Simulation summary

clean GaN(10-10) slab, O atom (in C6O5W; bonded to C; 5.2 Å above the adsorbate-free surface's top heavy atom) of reacted W(CO)6 (split into C6O5W (on Ga and N) and O (on Ga)), coverage 1.01 per nm² by r²SCAN+rVV10 (remark: other products may be lower) => bond distance R(O–C) 1.14 Å
cluster of 5 Mo atoms on the clean β-Si₃N₄(0001) surface, lowest form found, unreacted with the surface by DFT-PBEsol (remark: the same calculation in r2SCAN+rVV10 missed its lab check; an atom lies within the surface; the intact adatom is only metastable; the surface is metastable, as it has a lower form) => average adatom–adatom binding energy per atom of the cluster, isolated-adatom reference (positive = attractive) -0.04 eV, detachment energy of one atom to an isolated adatom -0.90 eV
C-type scandium(III) oxide, Al–H defect pair (Al(Sc)–Hᵢ), charge +1, on the Sc site with 6 O at 2.12 Å by DFT-r2SCAN => Bader partial charge q on one oxygen atom lying 3.7 Å from the defect center -1.38 e, Bader partial charge q on one oxygen atom lying 3.8 Å from the defect center -1.38 e, Bader partial charge q on one scandium atom lying 3.9 Å from the defect center 2.08 e, Bader partial charge q on one scandium atom lying 4.0 Å from the defect center 2.07 e, Bader partial charge q on one oxygen atom lying 4.3 Å from the defect center -1.37 e, Bader partial charge q on one oxygen atom lying 4.7 Å from the defect center -1.37 e
ordered AlSb₀.₁₂₅As₀.₈₇₅ in F-43m, Ge substitutional on As, an ordered alloy, on the 24g site with 4 Al neighbours at a mean 2.47 Å by DD-RSH-CAM (remark: may be too deep; this method missed its lab check) => (0/1-) CTL above the VBM 0.52 eV, (0/1-) CTL below the CBM 1.27 eV
substrate-free HfO₂ film 5 cation layers thick, cut parallel to the (101) plane of the tetragonal P42/nmc crystal, indexed on a 3.6 × 3.6 × 5.2 Å cell, with 1 NH3 taken up on each face per 45 Å² cell by r²SCAN+rVV10 (remark: not checked against measurements; the bare film is only metastable; it may have no barrier to the lower form; sensitive to the arrangement of H; only metastable) => ionisation energy change ΔIE from the bare film (bulk band-edge reference, two-face average) -1.39 eV
monoclinic Hf₀.₅Zr₀.₅O₂, space group P21/c, with Ti substituted on 12.5% of the cation sublattice, clamped to the polar phase's (001) plane at -2% biaxial strain, in its own lowest orientation, one quasi-random Hf14Zr14Ti4O64 cell by DFT (LDA) (remark: not checked against measurements) => shortest pseudocubic lattice parameter 4.854 Å, middle pseudocubic lattice parameter 5.068 Å, longest pseudocubic lattice parameter 5.270 Å
subsurface interstitial C under the Al-terminated γ-TiAl(110) surface, indices of the four-atom cell, 1.5 C atoms/nm², most stable site 2.15 to 5 Å deep by BEEF-vdW on rescaled rev-vdW-DF2 geometries (remark: the same calculation in rev-vdW-DF2 missed its lab check on pure metals) => reaction energy for CH₄(g) → C(absorbed) + 2 H₂(g) (negative if exothermic) 0.73 eV, ΔE vs. C(ads) -0.61 eV
a-InGaZnO₄ surface at a coverage of 6.9 OH/nm², band of the O-H stretch of OH bonded to Ga and Mo (one mode per cell) at the reacting site before the step O-MoO2Cl* + H2O → O-MoO2(OH)* + HCl (earlier: MoO2Cl2 binds at O-H and loses Cl as HCl), 1.2 nm² cell by DFT-PBEsol (remark: such values missed their lab check in r2SCAN+rVV10; one small patch, and a learned potential made the glass) => harmonic frequency ω 3706 cm⁻¹
reaction Mo(NH3)Cp2* → MoCp2* + NH3* on Mo/N-terminated β-Mo2N(001) by rev-vdW-DF2 (remark: this method missed its lab check; an adsorbate's ring lies on the surface, and has nearly left its metal; the barrier may be far too high, as the path may not begin at the reactant's lowest pose) => activation energy from the adsorbed reactant 0.57 eV
short-circuited Ru(0001)/wurtzite Al₀.₆₇Sc₀.₃₃N(0001)/Ru(0001) capacitor, 8 cation planes thick, ordered alloy with zigzag chains of the rarer cation, hcp Ru strained to fit the film, abrupt single-domain model, with 2/3 N added for each outermost cation at its top interface, polarized toward the top interface by PBEsol with a finer k-mesh on r²SCAN+rVV10 geometries (remark: not checked against measurements; includes any change in the interface's reconstruction) => ΔE vs. the stoichiometric interface (ref. N₂, 0 K, uncorrected) -1.13 eV per N added
monoclinic zirconium oxide, Ga–vacancy defect pair (Ga(Zr)–Vac(O)), charge +2, spin 1/2, on the O site with 3 Zr at a mean 2.09 Å, about C1 symmetry, nucleus: O with 3 Zr at 2.02 to 2.26 Å, 2.54 Å from the atom with the most spin by DD-PBE0 on HSE06 geometries => Fermi contact hyperfine coupling a_iso of ¹⁷O -17.8 MHz, anisotropic part b of the ¹⁷O hyperfine interaction (A∥ = a_iso + 2b) -14.2 MHz, oxygen-17 quadrupole coupling constant (QCC) -1.47 MHz, site spin magnetisation (Voronoi-cell integration) 0.082 electrons
cleavage of the Hf–O bond by H₃PO₄ in water for the Hf(OH)₂F-OHf(OH)₃ cluster model of HfO₂, 3 further explicit waters, etchant at 1 mol/L, a path on which the metal first binds the new group by ωB97M-V/SMD//B3LYP-D4 (remark: this method missed its lab check; includes the metal's uptake of water; the metal may hold too few waters; forms with a further bridge, which can be much lower, were left out) => product-complex free energy at 25 °C, referenced to the free reactants -125.5 kJ mol⁻¹
hydroxylated α-Al2O3(0001), with 15.3 bridging OH per nm², band of the O-H stretch of OH bonded to two Al (the lower in wavenumber of 2 such; one mode per cell) at the reacting site before the step O-H* + RuCp2 → O-Ru(C5H5)* + CpH, 1.4 nm² cell by DFT-PBEsol (remark: not checked against measurements; rough, from few k-points) => total in-plane IR intensity per cell (both components added) 27 km/mol
Ruddlesden-Popper Sr4Ti3O10 with 2 La for Sr and 2 Sc for Ti in 2 formula units, lowest arrangement found, stress-free, space group P1, the ideal Ruddlesden-Popper cell's axes a ≤ b by PBEsol on r²SCAN+rVV10 geometries (remark: not checked against measurements; the Ruddlesden-Popper cell can't hold tilts that may lower it) => mean Sr Born charge Z* parallel to a 2.41 e, mean strontium dynamical effective charge along the b axis 2.42 e, mean strontium Born dynamical charge along c 2.86 e, mean La Born charge Z* parallel to a 4.13 e, mean lanthanum dynamical effective charge along the b axis 4.23 e, mean lanthanum Born dynamical charge along c 3.88 e
the gas-phase dissociation Co(vtms)(CO)2(NO)⁻ → Co(vtms)(CO)2⁻ + NO, vtms: vinyltrimethylsilane by ωB97M-V//ωB97X-D3(BJ) (remark: not checked against measurements; the double hybrid and the other functionals disagree; spin-contaminated) => dissociation energy D_0 0.86 eV
single Mo adatom at a square-microfacet (A-type) step on the Zr(0001) surface by DFT-PBEsol => nearest-neighbor Zr distance at the step foot 2.56 Å, unsigned Hirshfeld atomic spin moment at the foot of the step 0.00 μ_B
a-GaZnO (Ga:Zn = 1:1), O atom (neighbours Ga at 1.84 Å (which has 4 O), Ga at 1.85 Å (4 O), Ga at 2.01 Å (5 O)), defect-free, quenched sample 4, 1 eV broadening, energy scale calibrated to ZnO's measured peak by r²SCAN with half a core hole (remark: such values missed their lab check; a learned potential made the glass) => oxygen K-edge XAS onset (0.25 Mb cross-section threshold) 533.08 eV, absorption-weighted mean photon energy ⟨E⟩ at the O K edge from 528 to 548 eV 539.19 eV, O K-edge XANES peak energy (peak 1 of 2) 535.5 eV, hν at the 2nd of 2 O K-edge absorption maxima 538.1 eV
molybdenum hemicarbide (Mo₂C) in Pbcn, Mn diffusion by exchange with a vacancy, on Mo's site, paired with a vacancy of Mo, axes a < c < b by DFT-r2SCAN (remark: this method missed its lab check; a lower path may be missing) => diffusion activation energy at constant vacancy concentration 2.42 eV
Cl on O's site in amorphous In-Ga oxide (In:Ga = 2:1), mean over sites by DD-PBE0 + transition-state theory with r²SCAN prefactors (remark: a learned potential made the glass; not checked against measurements; a lower hop is often missed; one hop doesn't show how mobile it is) => log10 of the Cl hopping rate in s⁻¹ over the lowest barrier, charge state +1, at 100 °C -9.4, log10 of the Cl hopping rate in s⁻¹ over the lowest barrier, charge state +1, at 250 °C -3.0, log10 of the Cl hopping rate in s⁻¹ over the lowest barrier, charge state +1, at 400 °C 0.5
gaseous methyl isocyanide (CNMe), N atom (bonded to 2 C), isolated molecule by CCSD(T) with a fixed core hole on r²SCAN+rVV10 geometries => N 1s core-level shift with respect to N bound to 3 H atoms in gaseous NH₃ 1.18 eV
reaction MoH2Cp2* → MoHCp2* + H* on Mo(321) precovered with 6.6 CO per nm², 1.67 nm² cell by harmonic transition-state theory on optB88-vdW//rev-vdW-DF2 (remark: the same calculation in rev-vdW-DF2 missed its lab check on clean surfaces' barriers; an adsorbate's ring lies on the surface, and has nearly left its metal; may be too fast, as any rise to the separated fragments isn't counted) => decadic logarithm of the forward rate coefficient in s⁻¹ at 200 °C 7.2, decadic logarithm of the forward rate coefficient in s⁻¹ at 300 °C 8.3, decadic logarithm of the forward rate coefficient in s⁻¹ at 400 °C 9.0
gas-phase reaction Ti(NEtMe)(OMe)3 → Ti(OMe)3 + NEtMe by a collision-limit estimate on ωB97M(2)//PBE0-D3(BJ) (remark: not checked against measurements) => upper limit of log10 k∞ (k∞ in s⁻¹) at 200 °C -12.3, upper limit of log10 k∞ (k∞ in s⁻¹) at 300 °C -6.6, upper limit of log10 k∞ (k∞ in s⁻¹) at 400 °C -2.6
α-germanium, Ta on a lattice site, at the measured lattice, charge -1, spin 1, about Td symmetry, nucleus: Ta with 4 Ge at 2.52 Å, part of the defect and with the most spin by r²SCAN on HSE06 geometries => site spin magnetisation (Voronoi-cell integration) 1.380 electrons
the reaction Ru(PhEt)(chd)* → Ru(cyclo[CH2CHCHCHCHCH])(PhEt)* + H* on Ru(10-15) precovered with 1.2 PhEt per nm², 1.69 nm² cell, PhEt: ethylbenzene, chd: 1,3-cyclohexadiene by r²SCAN+rVV10//rev-vdW-DF2 (remark: the same calculation in rev-vdW-DF2 missed its lab check on clean surfaces' barriers) => apparent activation energy relative to the gas-phase reactant -5.49 eV, coverage-induced shift of the transition-state energy from its clean-surface value, both relative to the gas phase 0.42 eV